DFT results

bare Cu(111), C atom (in C6H14N; bonded to 3 H and C; one of 4 alike) of the adsorbed product of the step SiH3(NiPr2) → SiH3* + NiPr2*, coverage 1.14 per nm² by r2SCAN+rVV10 (remark: the product may have lower forms) -> shortest bond length C-H 1.09 Å, longest bond length C-H 1.10 Å, bond length C-C 1.53 Å, height above the adsorbate-free surface's top heavy atom 3.1 Å
bare Mo(110), C atom (bonded to 3 H and C, and to Mo of the surface) of intact adsorbed Ta(NtBu)(NEt2)3, coverage 0.65 per nm² by r2SCAN+rVV10 -> shortest bond length C-H 1.09 Å, longest bond length C-H 1.13 Å, bond length C-C 1.51 Å, bond length C-Mo (to the surface) 2.58 Å, height above the adsorbate-free surface's top heavy atom 2.6 Å
bare Ru(0001), C atom (in C14H18Ru; bonded to 2 H and 2 C; one of 2 alike) of reacted Ru(EtCp)2 (rearranged), coverage 0.99 per nm² by r2SCAN+rVV10 (remark: other products may be lower) -> shortest bond length C-H 1.09 Å, longest bond length C-H 1.10 Å, shortest bond length C-C 1.50 Å, longest bond length C-C 1.52 Å, height above the adsorbate-free surface's top heavy atom 5.2 Å
bare hexagonal La2O3(0001), C atom (bonded to 3 H and N; one of 6 alike) of intact adsorbed HfCp(NMe2)3, coverage 0.83 per nm² by r2SCAN+rVV10 -> shortest bond length C-H 1.09 Å, longest bond length C-H 1.11 Å, bond length C-N 1.45 Å, height above the adsorbate-free surface's top heavy atom 2.6 Å
clean (110) face of TiO₂ in the rutile structure, C atom (in C2H5Zn; bonded to 3 H and C) of the adsorbed product of the step ZnEt2 → ZnEt* + Et*, areal coverage of 0.87 per square nanometer by r2SCAN+rVV10 (remark: the product may have lower forms) -> shortest bond length C-H 1.09 Å, longest bond length C-H 1.10 Å, bond length C-C 1.53 Å, height above the adsorbate-free surface's top heavy atom 1.9 Å
β-Si3N4(10-10) with 4.5 NH2 and 4.5 NH per nm², C atom (bonded to 3 H and C; one of 2 alike) of intact adsorbed ZnEt2, coverage 0.76 per nm² by r2SCAN+rVV10 -> shortest bond length C-H 1.09 Å, longest bond length C-H 1.10 Å, bond length C-C 1.53 Å, height above the adsorbate-free surface's top heavy atom 1.3 Å